With r2SCAN+rVV10, we obtain for the etch step *Ga + *OH + HCl(g) → *Ga-Cl + H2O(g) (HCl turning OH into H2O) on (110) surface of GaAs capped with one OH on each top-layer Ga and one H on each top-layer As (1.35 nm² supercell) (remark: the surface is metastable, as it has a lower form) a d(Ga–Cl) of the new bond in the product of 2.20 Å.